Calculated properties

When IrRu in No. 187 (+1% isotropic strain within the (101̄0) plane) is calculated with GGA-PBEsol, the lattice parameter c is 4.350 angstrom, the D_calc is 17.56 g cm⁻³, the mean NN distance is 2.675 angstrom, the minimum first-shell distance around Ir is 2.675 angstrom, the longest Ir bond length in the first coordination shell is 2.735 angstrom and the strain along the (101̄0) plane normal is -0.612 %.

We ran rev-vdW-DF2 on B₂NSb in No. 187 (remark: doubtful) and found that its lattice parameter c is 6.402 angstrom.

As measured, unstrained HfAl3 (I4/mmm) has a density of 6.31 g/cm³ (X-ray). As measured, unstrained HfAl3 (ZrAl3 type, I4/mmm) has a = 3.989, c = 17.156 Å. When D023 hafnium trialuminide (+2.25% isotropic strain within the (100) plane) is calculated with r²SCAN, the lattice parameter c is 17.44 angstrom, the D_calc is 6.196 g cm⁻³, the mean NN distance is 2.825 angstrom, the minimum first-shell distance around Al is 2.825 angstrom, the longest Al bond length in the first coordination shell is 3.046 angstrom and the strain along the (100) plane normal is -1.180 %.

In the lab, unstrained ZrO2 (tetragonal, P42/nmc) shows a = 3.64, c = 5.27 Å and a density of 6.1 g/cm³. We ran GGA-PBE on ZrO2 in P42/nmc (-4.5% biaxial strain in the (100) plane) and found that its lattice parameter c is 5.043 angstrom, its D_calc is 6.243 g cm⁻³, its mean NN distance is 2.084 angstrom, its minimum first-shell distance around O is 2.057 angstrom, its longest O bond length in the first coordination shell is 2.137 angstrom and its strain along the (100) plane normal is 3.714 %.

We ran GGA-PBE on Ba2OTe in R-3m (+1.5% biaxial strain in the (11-20) plane) and found that its lattice parameter c is 22.82 angstrom, its D_calc is 5.516 g cm⁻³, its mean NN distance is 3.011 angstrom, its minimum first-shell distance around Te is 3.384 angstrom, its longest Te bond length in the first coordination shell is 3.428 angstrom and its strain along the (112̄0) plane normal is -2.006 %.

Experiment gives unstrained Se (hexagonal chains, P3121) a density of 4.81 g/cm³ (298 K). Experiment gives unstrained Se (trigonal A8, P3121) a = 4.364, c = 4.959 Å (298 K). When trigonal elemental selenium in No. 154 (-0.8% isotropic strain within the (101̄0) plane) is calculated with PBE+D3(BJ), the lattice parameter c is 5.092 angstrom, the D_calc is 5.448 g cm⁻³, the minimum first-shell distance around Se is 2.440 angstrom, the longest Se bond length in the first coordination shell is 2.444 angstrom and the strain along the (101̄0) plane normal is 1.067 %.

We ran GGA-PBEsol on ordered Mg₀.₆₂₅Cd₀.₃₇₅S in No. 81 (uniaxial strain ε = -0.5% along [100]) and found that its lattice parameter c is 11.47 angstrom, its D_calc is 3.185 g cm⁻³, its mean NN distance is 2.458 angstrom, its minimum first-shell distance around S is 2.440 angstrom, its longest S bond length in the first coordination shell is 2.527 angstrom and its average lateral strain is 0.211 %.

Measurements on unstrained Si3N4 (β, P63/m) find a = 7.595, c = 2.902 Å (X-ray diffraction) and a density of 3.1 g/cm³ (ceramic, hot-pressed). When beta-trisilicon tetranitride (+1% isotropic strain within the (101̄0) plane) is calculated with GGA-PBE, the lattice parameter c is 2.955 angstrom, the D_calc is 3.094 g cm⁻³, the mean NN distance is 1.749 angstrom, the minimum first-shell distance around Si is 1.744 angstrom, the longest Si bond length in the first coordination shell is 1.760 angstrom and the strain along the (101̄0) plane normal is -0.708 %.